Relaxed structures from a DFT study of these cases:
- tetrakis(dimethylamido)hafnium adsorbed on a full inhibitor layer of phenylphosphonic acid (bound by PhPO3H2 → PC6H6O3* + ½ H2; 2.0 per nm²) on bare W(110)
- the reaction Hf(NMe2)4 → C8H23HfN4* + H* (by C-H scission; Hf(NMe2)4 = tetrakis(dimethylamido)hafnium) at a full inhibitor layer of phenylphosphonic acid (bound by PhPO3H2 → PC6H6O3* + ½ H2; 2.0 per nm²) on bare W(110)
- the reaction Hf(NMe2)4 → Hf(NMe2)3* + NMe2* (Hf(NMe2)4 = tetrakis(dimethylamido)hafnium) at a full inhibitor layer of phenylphosphonic acid (bound by PhPO3H2 → PC6H6O3* + ½ H2; 2.0 per nm²) on bare W(110)
- the reaction [C6H5O3P]H* + Hf(NMe2)4 → [C6H5O3P]Hf(NMe2)3* + HNMe2 (Hf(NMe2)4 = tetrakis(dimethylamido)hafnium) at a full inhibitor layer of phenylphosphonic acid (bound by PhPO3H2 → PC6H6O3* + ½ H2; 2.0 per nm²) on bare W(110)
- tetrakis(dimethylamido)hafnium adsorbed on a full inhibitor layer of phenylphosphonic acid (bound by PhPO3H2 → PC6H6O3* + ½ H2; 2.0 per nm²), less one molecule per cell, on bare W(110)
- the reaction Hf(NMe2)4 → C8H23HfN4* + H* (by C-H scission; Hf(NMe2)4 = tetrakis(dimethylamido)hafnium) at a full inhibitor layer of phenylphosphonic acid (bound by PhPO3H2 → PC6H6O3* + ½ H2; 2.0 per nm²), less one molecule per cell, on bare W(110)

They can include metastable forms and reference structures, such as a clean host or a free molecule. Learned potentials proposed many of the starting structures, and made any amorphous part.

A slab (C26H42HfN4O9P3W84), relaxed in r2SCAN+rVV10 with the first 42 atoms held:
169
Lattice="12.9382 0 0 -5.9863 11.47 0 0 0 30" pbc="T T F"
W 3.862 0.273 6
W 11.586 0.819 6
W 6.373 1.365 6
W 1.159 1.912 6
W 8.883 2.458 6
W 3.669 3.004 6
W -1.545 3.55 6
W 6.179 4.096 6
W 0.965 4.643 6
W 8.69 5.189 6
W 3.476 5.735 6
W -1.738 6.281 6
W 5.986 6.827 6
W 0.772 7.374 6
W 8.497 7.92 6
W 3.283 8.466 6
W -1.931 9.012 6
W 5.793 9.558 6
W 0.579 10.104 6
W -4.635 10.651 6
W 3.09 11.197 6
W 0 0 8.235
W 7.724 0.546 8.235
W 2.51 1.092 8.235
W 10.235 1.639 8.235
W 5.021 2.185 8.235
W -0.193 2.731 8.235
W 7.531 3.277 8.235
W 2.317 3.823 8.235
W 10.042 4.37 8.235
W 4.828 4.916 8.235
W -0.386 5.462 8.235
W 7.338 6.008 8.235
W 2.124 6.554 8.235
W -3.09 7.101 8.235
W 4.635 7.647 8.235
W -0.579 8.193 8.235
W 7.145 8.739 8.235
W 1.931 9.285 8.235
W -3.283 9.832 8.235
W 4.441 10.378 8.235
W -0.772 10.924 8.235
W 8.873 2.448 10.444
W 6.177 4.106 10.449
W 3.474 5.731 10.443
W 8.509 7.909 10.444
W 3.853 0.257 10.452
W 11.588 0.818 10.484
W 6.349 1.371 10.475
W 1.151 1.912 10.499
W 3.67 2.99 10.472
W -1.565 3.533 10.463
W 0.948 4.64 10.47
W 8.682 5.188 10.485
W -1.737 6.267 10.461
W 5.991 6.826 10.474
W 0.778 7.389 10.463
W 3.287 8.458 10.475
W -1.913 9.01 10.478
W 5.8 9.572 10.47
W 0.592 10.121 10.476
W -4.622 10.657 10.485
W 3.091 11.185 10.467
W 4.984 2.146 12.572
W 10.049 4.355 12.6
W -0.394 5.431 12.592
W 4.622 7.633 12.588
W -0.539 8.174 12.56
W -3.242 9.817 12.645
W 12.896 0.022 12.698
W 7.685 0.549 12.674
W 10.188 1.637 12.7
W 7.517 3.3 12.7
W 2.315 3.813 12.681
W 4.828 4.924 12.708
W 7.343 6.026 12.682
W 2.132 6.553 12.701
W 7.161 8.748 12.66
W 1.892 9.27 12.748
W 4.439 10.312 12.658
W 2.48 1.071 12.752
W -0.218 2.712 12.757
W -3.051 7.051 12.757
W -0.785 10.891 12.755
C 9.191 3.165 14.62
C 3.812 6.407 14.638
C 7.022 1.96 14.699
C 1.654 5.206 14.71
C -4.209 9.414 14.726
C 7.716 0.675 14.84
C 9.173 0.713 14.816
O 2.273 1.237 14.826
O 0.03 2.654 14.816
C 2.347 3.915 14.849
C 3.811 3.938 14.753
C 8.384 6.571 14.756
C 7.201 7.43 14.753
C -3.061 8.549 14.828
O 1.738 9.473 14.836
O 4.738 9.689 14.762
O 6.685 11.384 14.821
C 9.922 1.927 14.88
C 7.738 3.209 14.853
H 9.741 4.073 14.921
C 4.563 5.163 14.87
C 2.37 6.447 14.859
C -3.226 7.128 14.945
C 7.374 8.867 14.851
O -0.567 10.764 14.86
H 5.979 1.944 15.021
H 0.605 5.199 15.019
H 4.305 7.33 14.969
H 4.288 3.023 15.1
H -4.085 10.443 15.052
H 8.257 5.581 15.177
H 6.3 7.017 15.185
H -2.136 8.98 15.197
H 3.667 11.278 15.154
P 1.482 2.473 15.296
P 6.142 10.03 15.273
P 0.905 10.674 15.302
H 10.885 1.948 15.375
H 1.932 7.289 15.376
H 7.298 3.979 15.476
H 5.437 5.175 15.513
H -2.503 6.572 15.523
H -0.362 7.173 15.895
H -1.413 4.89 16.079
O 1.411 2.345 16.888
O 5.989 10.074 16.871
O 0.863 10.477 16.893
C -0.255 7.12 16.997
H 5.067 10.195 17.128
H 1.047 1.493 17.163
C -1.318 4.978 17.177
H 0.733 6.682 17.202
H 8.351 6.8 17.344
H -4.131 10.404 17.302
H 0.03 10.787 17.27
H -0.383 4.462 17.441
H -0.239 8.152 17.362
H -2.15 4.429 17.627
N -1.316 6.356 17.616
H 7.768 5.188 17.773
H -1.785 10.899 17.766
H 8.029 9.038 18.099
C 7.916 6.209 18.163
C -4.165 9.823 18.237
H 6.922 6.636 18.371
N -2.868 9.275 18.568
C -1.891 10.326 18.71
Hf -2.472 7.301 19.001
H -0.914 9.92 18.998
H -4.54 10.497 19.025
N 8.78 6.227 19.325
H -2.178 11.06 19.48
H 0.217 6.026 20.087
H 8.119 4.401 20.155
C 8.254 5.459 20.427
N -1.336 7.298 20.678
H 7.274 5.836 20.754
C -0.082 6.629 20.946
H 0.724 7.349 21.156
H 8.937 5.503 21.277
H -2.702 8.635 21.561
H -0.156 5.965 21.82
C -1.761 8.123 21.792
H -1.016 8.896 22.036
H -1.924 7.526 22.702

A slab (C26H42HfN4O9P3W84), relaxed in r2SCAN+rVV10 with the first 42 atoms held:
169
Lattice="12.9382 0 0 -5.9863 11.47 0 0 0 30" pbc="T T F"
W 3.862 0.273 6
W 11.586 0.819 6
W 6.373 1.365 6
W 1.159 1.912 6
W 8.883 2.458 6
W 3.669 3.004 6
W -1.545 3.55 6
W 6.179 4.096 6
W 0.965 4.643 6
W 8.69 5.189 6
W 3.476 5.735 6
W -1.738 6.281 6
W 5.986 6.827 6
W 0.772 7.374 6
W 8.497 7.92 6
W 3.283 8.466 6
W -1.931 9.012 6
W 5.793 9.558 6
W 0.579 10.104 6
W -4.635 10.651 6
W 3.09 11.197 6
W 0 0 8.235
W 7.724 0.546 8.235
W 2.51 1.092 8.235
W 10.235 1.639 8.235
W 5.021 2.185 8.235
W -0.193 2.731 8.235
W 7.531 3.277 8.235
W 2.317 3.823 8.235
W 10.042 4.37 8.235
W 4.828 4.916 8.235
W -0.386 5.462 8.235
W 7.338 6.008 8.235
W 2.124 6.554 8.235
W -3.09 7.101 8.235
W 4.635 7.647 8.235
W -0.579 8.193 8.235
W 7.145 8.739 8.235
W 1.931 9.285 8.235
W -3.283 9.832 8.235
W 4.441 10.378 8.235
W -0.772 10.924 8.235
W 3.85 0.261 10.449
W 8.872 2.447 10.445
W 6.178 4.105 10.449
W 3.474 5.731 10.443
W 8.509 7.911 10.443
W 11.586 0.817 10.485
W 6.347 1.368 10.476
W 1.149 1.914 10.498
W 3.669 2.992 10.474
W -1.567 3.532 10.465
W 0.948 4.642 10.468
W 8.683 5.185 10.485
W -1.736 6.267 10.459
W 5.993 6.823 10.473
W 0.781 7.393 10.464
W 3.29 8.458 10.471
W -1.912 9.015 10.475
W 5.8 9.571 10.471
W 0.594 10.123 10.478
W -4.624 10.657 10.484
W 3.091 11.182 10.472
W 4.983 2.141 12.57
W 10.051 4.354 12.601
W -0.392 5.434 12.589
W 4.628 7.63 12.581
W -0.537 8.176 12.551
W -3.243 9.823 12.637
W 12.896 0.026 12.693
W 7.683 0.549 12.678
W 10.184 1.633 12.707
W -0.22 2.716 12.749
W 7.517 3.297 12.702
W 2.312 3.813 12.683
W 4.831 4.924 12.711
W 7.346 6.028 12.687
W 2.134 6.556 12.699
W -3.051 7.049 12.745
W 7.159 8.744 12.664
W 4.438 10.305 12.666
W 2.476 1.077 12.751
W 1.891 9.272 12.778
W -0.786 10.893 12.781
C 9.203 3.141 14.612
C 3.848 6.393 14.618
C 7.025 1.951 14.716
C 3.818 3.928 14.749
C 1.675 5.219 14.717
C -4.201 9.42 14.709
C 7.697 0.656 14.838
C 9.152 0.69 14.822
O 2.268 1.249 14.837
O 0.016 2.668 14.819
C 8.396 6.573 14.789
C 7.215 7.427 14.773
C -3.048 8.554 14.792
O 1.696 9.477 14.804
O 4.746 9.7 14.794
O -0.562 10.744 14.822
O 6.701 11.393 14.824
C 9.919 1.895 14.882
C 7.749 3.197 14.852
C 2.354 3.921 14.856
H 9.762 4.047 14.91
C 4.584 5.144 14.869
C 2.406 6.454 14.852
C -3.213 7.134 14.933
H 4.352 7.314 14.941
C 7.383 8.868 14.853
H 5.982 1.947 15.037
H 0.625 5.222 15.027
H -4.088 10.454 15.027
H 4.287 3.006 15.089
H -2.104 8.984 15.116
H 8.273 5.584 15.214
H 6.313 7.017 15.204
H 3.639 11.25 15.155
P 1.47 2.488 15.285
P 6.158 10.039 15.272
H 10.883 1.907 15.377
H 1.997 7.312 15.366
P 0.885 10.663 15.425
H 7.32 3.973 15.476
H 5.464 5.15 15.505
H -2.459 6.573 15.458
H -0.041 7.255 15.997
H -1.463 5.181 16.39
H -2.883 10.275 16.688
O 1.361 2.354 16.888
O 6.029 10.099 16.883
O 0.807 10.522 16.922
H 3.653 0.441 17.02
H 0.73 1.657 17.113
C 0.074 7.222 17.091
H 5.105 10.219 17.133
H 0.921 6.564 17.325
H -3.896 8.071 17.32
H 0.362 8.246 17.391
C -1.477 5.403 17.468
C -2.601 10.959 17.484
H -0.613 10.402 17.601
N -1.15 6.784 17.745
H -0.741 4.727 17.926
H -2.468 5.155 17.856
H 7.926 6.975 18.121
H -3.457 11.107 18.147
C 8.428 7.947 18.226
H 7.668 8.735 18.207
N -1.463 10.401 18.247
H 5.143 0.845 18.894
Hf -1.774 8.271 18.915
C -1.066 11.333 19.322
N -3.686 7.997 19.432
H -0.173 10.957 19.818
H 0.733 6.649 19.954
H -1.874 11.443 20.048
H 7.988 6.788 20.605
C 8.491 7.765 20.636
N -0.659 8.087 20.571
C 0.467 7.216 20.846
H 7.711 8.527 20.772
H 1.346 7.794 21.163
H -3.796 7.78 21.511
H -1.925 9.482 21.519
H 0.233 6.503 21.648
C -1.048 8.861 21.735
H -0.243 9.532 22.067
H -1.311 8.211 22.581

A slab (C26H42HfN4O9P3W84), relaxed in r2SCAN+rVV10 with the first 42 atoms held:
169
Lattice="12.9382 0 0 -5.9863 11.47 0 0 0 30" pbc="T T F"
W 3.862 0.273 6
W 11.586 0.819 6
W 6.373 1.365 6
W 1.159 1.912 6
W 8.883 2.458 6
W 3.669 3.004 6
W -1.545 3.55 6
W 6.179 4.096 6
W 0.965 4.643 6
W 8.69 5.189 6
W 3.476 5.735 6
W -1.738 6.281 6
W 5.986 6.827 6
W 0.772 7.374 6
W 8.497 7.92 6
W 3.283 8.466 6
W -1.931 9.012 6
W 5.793 9.558 6
W 0.579 10.104 6
W -4.635 10.651 6
W 3.09 11.197 6
W 0 0 8.235
W 7.724 0.546 8.235
W 2.51 1.092 8.235
W 10.235 1.639 8.235
W 5.021 2.185 8.235
W -0.193 2.731 8.235
W 7.531 3.277 8.235
W 2.317 3.823 8.235
W 10.042 4.37 8.235
W 4.828 4.916 8.235
W -0.386 5.462 8.235
W 7.338 6.008 8.235
W 2.124 6.554 8.235
W -3.09 7.101 8.235
W 4.635 7.647 8.235
W -0.579 8.193 8.235
W 7.145 8.739 8.235
W 1.931 9.285 8.235
W -3.283 9.832 8.235
W 4.441 10.378 8.235
W -0.772 10.924 8.235
W 3.85 0.26 10.449
W 8.872 2.447 10.444
W 6.178 4.106 10.449
W 3.474 5.731 10.443
W 8.509 7.91 10.443
W 11.586 0.817 10.484
W 6.347 1.368 10.476
W 1.149 1.913 10.498
W 3.669 2.992 10.473
W -1.567 3.531 10.464
W 0.948 4.642 10.468
W 8.683 5.186 10.486
W -1.736 6.267 10.46
W 5.993 6.824 10.474
W 0.781 7.393 10.464
W 3.29 8.458 10.471
W -1.911 9.015 10.475
W 5.8 9.571 10.471
W 0.594 10.123 10.477
W -4.624 10.657 10.483
W 3.091 11.181 10.472
W 4.983 2.141 12.57
W 10.05 4.353 12.601
W -0.393 5.433 12.589
W 4.627 7.632 12.583
W -0.536 8.175 12.551
W -3.242 9.821 12.637
W 12.898 0.027 12.691
W 7.682 0.55 12.677
W 2.476 1.077 12.748
W 10.184 1.633 12.705
W -0.221 2.715 12.749
W 7.517 3.298 12.701
W 2.313 3.812 12.683
W 4.831 4.924 12.71
W 7.347 6.029 12.688
W 2.134 6.556 12.7
W -3.049 7.049 12.748
W 7.159 8.744 12.665
W 4.437 10.306 12.664
W 1.891 9.271 12.777
W -0.785 10.894 12.779
C 9.197 3.145 14.615
C 3.841 6.397 14.625
C 7.022 1.95 14.712
C 3.816 3.93 14.747
C 1.671 5.217 14.716
C -4.202 9.423 14.709
C 7.697 0.656 14.837
C 9.153 0.693 14.823
O 2.269 1.248 14.836
O 0.016 2.666 14.818
C 8.396 6.574 14.791
C 7.215 7.429 14.773
C -3.048 8.558 14.791
O 1.695 9.476 14.803
O 4.745 9.699 14.792
O -0.563 10.745 14.82
O 6.7 11.394 14.827
C 9.916 1.9 14.881
C 7.744 3.198 14.853
C 2.353 3.92 14.857
H 9.756 4.051 14.913
C 4.58 5.149 14.868
C 2.399 6.454 14.855
C -3.212 7.137 14.934
H 4.343 7.318 14.949
C 7.382 8.87 14.853
H 5.978 1.943 15.031
H 0.621 5.217 15.024
H -4.09 10.457 15.023
H 4.288 3.01 15.087
H -2.106 8.989 15.119
H 8.274 5.587 15.221
H 6.312 7.019 15.203
H 3.642 11.255 15.157
P 1.47 2.486 15.283
P 6.157 10.04 15.272
H 10.882 1.912 15.372
H 1.984 7.311 15.365
P 0.884 10.663 15.423
H 7.31 3.973 15.474
H 5.459 5.154 15.505
H -2.461 6.582 15.471
H -0.077 7.227 15.988
H -1.505 5.176 16.418
H -2.939 10.262 16.706
O 1.356 2.348 16.887
O 6.026 10.097 16.884
O 0.803 10.52 16.92
H 3.631 0.429 16.971
H 0.715 1.658 17.105
C 0.052 7.209 17.082
H 5.101 10.209 17.133
H 0.896 6.548 17.315
H -3.908 8.053 17.306
H 0.351 8.235 17.363
C -1.507 5.407 17.494
C -2.624 10.966 17.472
H -0.63 10.409 17.576
N -1.167 6.788 17.755
H -2.495 5.17 17.893
H -0.772 4.73 17.952
H 7.92 6.963 18.126
C 8.415 7.941 18.213
H 7.649 8.723 18.177
N -1.478 10.415 18.226
H -3.46 11.149 18.151
H 5.133 0.866 18.848
Hf -1.789 8.29 18.907
C -1.069 11.358 19.287
N -3.703 8.021 19.42
H -0.169 10.988 19.776
H 4.117 0.003 20.021
H 0.722 6.697 19.97
H 7.974 6.829 20.612
C 8.472 7.808 20.625
N -0.681 8.131 20.571
H 7.69 8.569 20.746
C 0.458 7.28 20.852
H 1.333 7.875 21.147
H -3.816 7.842 21.501
H -1.954 9.532 21.5
H 0.241 6.582 21.672
C -1.071 8.923 21.722
H -0.27 9.606 22.037
H -1.323 8.286 22.581

A slab (C26H42HfN4O9P3W84), relaxed in r2SCAN+rVV10 with the first 42 atoms held:
169
Lattice="12.9382 0 0 -5.9863 11.47 0 0 0 30" pbc="T T F"
W 3.862 0.273 6
W 11.586 0.819 6
W 6.373 1.365 6
W 1.159 1.912 6
W 8.883 2.458 6
W 3.669 3.004 6
W -1.545 3.55 6
W 6.179 4.096 6
W 0.965 4.643 6
W 8.69 5.189 6
W 3.476 5.735 6
W -1.738 6.281 6
W 5.986 6.827 6
W 0.772 7.374 6
W 8.497 7.92 6
W 3.283 8.466 6
W -1.931 9.012 6
W 5.793 9.558 6
W 0.579 10.104 6
W -4.635 10.651 6
W 3.09 11.197 6
W 0 0 8.235
W 7.724 0.546 8.235
W 2.51 1.092 8.235
W 10.235 1.639 8.235
W 5.021 2.185 8.235
W -0.193 2.731 8.235
W 7.531 3.277 8.235
W 2.317 3.823 8.235
W 10.042 4.37 8.235
W 4.828 4.916 8.235
W -0.386 5.462 8.235
W 7.338 6.008 8.235
W 2.124 6.554 8.235
W -3.09 7.101 8.235
W 4.635 7.647 8.235
W -0.579 8.193 8.235
W 7.145 8.739 8.235
W 1.931 9.285 8.235
W -3.283 9.832 8.235
W 4.441 10.378 8.235
W -0.772 10.924 8.235
W 3.852 0.257 10.449
W 8.872 2.447 10.445
W 6.176 4.104 10.447
W 3.476 5.727 10.44
W 8.509 7.911 10.444
W 11.586 0.82 10.486
W 6.35 1.367 10.475
W 1.149 1.912 10.495
W 3.67 2.987 10.47
W -1.565 3.536 10.467
W 0.948 4.639 10.466
W 8.681 5.183 10.481
W -1.738 6.27 10.472
W 5.992 6.825 10.469
W 0.777 7.39 10.469
W 3.291 8.458 10.469
W -1.915 9.018 10.477
W 5.801 9.573 10.472
W 0.593 10.119 10.476
W -4.625 10.656 10.484
W 3.094 11.183 10.471
W 4.986 2.136 12.568
W 10.032 4.364 12.606
W -0.419 5.426 12.623
W 4.628 7.635 12.582
W -0.522 8.165 12.583
W -3.243 9.818 12.642
W 12.894 0.031 12.694
W 7.692 0.543 12.672
W 2.476 1.073 12.742
W 10.187 1.64 12.701
W 7.516 3.3 12.702
W 2.311 3.807 12.666
W 4.831 4.912 12.701
W 7.328 6.025 12.684
W 2.17 6.55 12.684
W -3.104 7.057 12.742
W 7.155 8.753 12.663
W 4.433 10.303 12.674
W -0.224 2.723 12.759
W 1.903 9.27 12.762
W -0.778 10.873 12.765
H -0.715 6.837 13.869
C 9.175 3.172 14.621
C 3.78 6.423 14.635
C 7.012 1.959 14.704
C 1.645 5.192 14.678
C -4.239 9.401 14.709
C 7.707 0.677 14.83
C 9.163 0.72 14.823
O 2.277 1.243 14.822
O 0.021 2.676 14.834
C 2.343 3.908 14.829
C 3.805 3.947 14.754
C 2.337 6.446 14.846
C 8.317 6.568 14.799
C 7.152 7.44 14.776
C -3.1 8.521 14.809
C 7.34 8.875 14.845
O 1.717 9.477 14.824
O 4.732 9.719 14.827
O -0.55 10.749 14.816
O 6.694 11.404 14.797
C 9.91 1.934 14.879
C 7.722 3.208 14.857
H 9.723 4.083 14.924
C 4.542 5.182 14.863
C -3.286 7.107 14.944
H 5.968 1.937 15.024
H 0.588 5.167 14.963
H 4.265 7.351 14.962
H -4.099 10.431 15.032
H 4.295 3.041 15.106
H 8.178 5.582 15.223
H 6.236 7.046 15.191
H -2.175 8.95 15.172
H 3.659 11.292 15.178
P 1.468 2.467 15.293
H 1.867 7.28 15.35
P 6.138 10.07 15.292
H 10.867 1.957 15.387
P 0.901 10.687 15.364
H 7.274 3.98 15.469
H 5.419 5.203 15.503
H -2.526 6.537 15.463
H -0.497 7.907 15.773
H 3.761 0.699 16.648
H 0.152 6.385 16.593
C -0.375 7.33 16.703
O 1.33 2.28 16.879
O 5.987 10.17 16.886
O 0.845 10.568 16.891
H 2.31 8.766 17.112
H 2.092 1.805 17.237
H 6.782 10.535 17.295
H -3.767 10.388 17.415
H 5.319 0.861 17.465
C 4.292 0.522 17.599
N -1.261 7.485 17.741
H -2.482 5.791 17.898
H 2.027 6.502 17.87
H 3.694 7.094 18.027
N -1.741 10.597 17.972
N 2.183 8.591 18.109
Hf -0.197 9.239 18.154
C -3.101 10.211 18.281
H 3.837 1.156 18.384
C 2.664 7.227 18.377
C -1.692 6.312 18.457
H -3.166 9.149 18.527
H 2.72 10.581 18.525
H -0.872 5.592 18.596
H 4.077 9.441 18.606
C 3.014 9.577 18.827
H -3.508 10.785 19.131
H -2.085 6.588 19.436
H 2.641 7.039 19.45
H 2.847 9.463 19.899
N -0.099 9.23 20.195
H 0.578 7.238 20.261
H -0.892 11.138 20.524
C 0.4 8.087 20.928
C -0.466 10.307 21.088
H 1.341 8.299 21.462
H -0.327 7.753 21.684
H 0.4 10.686 21.654
H -1.212 9.978 21.828

A slab (C26H42HfN4O9P3W84, net moment 0.8 μB), relaxed in r2SCAN+rVV10 with the first 42 atoms held:
169
Lattice="12.9382 0 0 -5.9863 11.47 0 0 0 30" pbc="T T F"
W 3.862 0.273 6
W 11.586 0.819 6
W 6.373 1.365 6
W 1.159 1.912 6
W 8.883 2.458 6
W 3.669 3.004 6
W -1.545 3.55 6
W 6.179 4.096 6
W 0.965 4.643 6
W 8.69 5.189 6
W 3.476 5.735 6
W -1.738 6.281 6
W 5.986 6.827 6
W 0.772 7.374 6
W 8.497 7.92 6
W 3.283 8.466 6
W -1.931 9.012 6
W 5.793 9.558 6
W 0.579 10.104 6
W -4.635 10.651 6
W 3.09 11.197 6
W 0 0 8.235
W 7.724 0.546 8.235
W 2.51 1.092 8.235
W 10.235 1.639 8.235
W 5.021 2.185 8.235
W -0.193 2.731 8.235
W 7.531 3.277 8.235
W 2.317 3.823 8.235
W 10.042 4.37 8.235
W 4.828 4.916 8.235
W -0.386 5.462 8.235
W 7.338 6.008 8.235
W 2.124 6.554 8.235
W -3.09 7.101 8.235
W 4.635 7.647 8.235
W -0.579 8.193 8.235
W 7.145 8.739 8.235
W 1.931 9.285 8.235
W -3.283 9.832 8.235
W 4.441 10.378 8.235
W -0.772 10.924 8.235
W 8.872 2.446 10.447
W 6.177 4.104 10.447
W 3.477 5.725 10.439
W 8.506 7.912 10.443
W 3.852 0.256 10.45
W 11.584 0.821 10.485
W 6.352 1.368 10.475
W 1.15 1.914 10.494
W 3.671 2.987 10.469
W -1.564 3.536 10.468
W 0.948 4.639 10.468
W 8.68 5.183 10.481
W -1.739 6.269 10.472
W 5.991 6.825 10.466
W 0.776 7.39 10.471
W 3.29 8.46 10.471
W -1.916 9.016 10.472
W 5.799 9.574 10.473
W 0.594 10.12 10.477
W -4.625 10.656 10.481
W 3.096 11.184 10.476
W 4.99 2.136 12.567
W 10.032 4.365 12.61
W -0.423 5.436 12.629
W 4.627 7.637 12.581
W -0.523 8.165 12.584
W -3.244 9.812 12.642
W 12.902 0.036 12.682
W 7.693 0.539 12.68
W 2.483 1.075 12.74
W 10.187 1.642 12.706
W 7.517 3.299 12.706
W 2.315 3.806 12.668
W 4.833 4.911 12.698
W 7.326 6.028 12.684
W 2.173 6.546 12.677
W -3.105 7.054 12.737
W 7.15 8.755 12.662
W 4.435 10.301 12.685
W -0.223 2.728 12.759
W 1.906 9.272 12.755
W -0.78 10.87 12.754
H -0.614 6.851 13.9
C 9.169 3.166 14.628
C 3.761 6.445 14.633
C 7.005 1.953 14.698
C 1.637 5.191 14.676
C -4.198 9.398 14.711
C 7.696 0.668 14.843
C 9.154 0.71 14.82
O 2.299 1.25 14.828
O 0.027 2.682 14.838
C 2.346 3.915 14.836
C 3.808 3.968 14.759
C 2.318 6.45 14.837
C 8.303 6.571 14.795
C 7.154 7.464 14.779
C -3.073 8.498 14.809
C 7.37 8.894 14.844
O -0.575 10.757 14.821
O 6.739 11.434 14.778
C 9.904 1.926 14.881
C 7.717 3.203 14.86
H 9.717 4.076 14.933
C 4.534 5.21 14.863
C -3.288 7.087 14.939
O 1.689 9.459 14.855
O 4.773 9.746 14.891
H 5.959 1.935 15.013
H 0.583 5.164 14.967
H 4.24 7.381 14.953
H -4.046 10.427 15.035
H 4.307 3.068 15.113
H 8.149 5.587 15.22
H 6.232 7.087 15.196
H -2.135 8.903 15.174
H 3.653 11.282 15.171
P 1.477 2.47 15.284
H 1.816 7.284 15.303
P 6.192 10.107 15.297
H 10.859 1.947 15.394
P 0.875 10.683 15.354
H 7.269 3.972 15.477
H 5.412 5.241 15.501
H -2.552 6.501 15.476
H -0.371 7.076 16.145
H -2.753 11.3 16.659
H 2.316 8.52 16.756
O 1.333 2.264 16.877
O 6.138 10.276 16.897
O 0.783 10.548 16.896
H -0.691 5.454 17.026
C -0.526 6.527 17.07
H 2.084 1.763 17.218
H 6.819 10.892 17.192
H 4.739 0.394 17.381
H -3.732 9.196 17.409
C -2.154 11.292 17.581
H 2.028 6.336 17.662
H 3.735 6.829 17.679
N 2.325 8.422 17.775
H 4.334 9.127 17.867
H 3.088 10.382 17.91
N -1.841 9.942 18.008
C 2.74 7.043 18.085
N -0.462 7.182 18.245
C -3.066 9.216 18.286
Hf 0.059 9.222 18.276
C 3.345 9.381 18.251
H 3.261 0.351 18.369
H -2.855 8.182 18.561
H -3.628 9.681 19.112
H 2.777 6.911 19.168
H 3.374 9.369 19.34
H -1.706 5.934 19.406
C -0.705 6.379 19.434
H 0.023 5.563 19.513
N 0.384 9.802 20.189
H -0.931 11.432 20.212
H -0.633 6.999 20.329
H 1.714 8.209 20.548
C -0.237 10.915 20.875
C 1.285 9.076 21.059
H 6.498 0.172 21.223
H 2.119 9.702 21.41
H -0.8 10.578 21.758
H 0.762 8.7 21.951
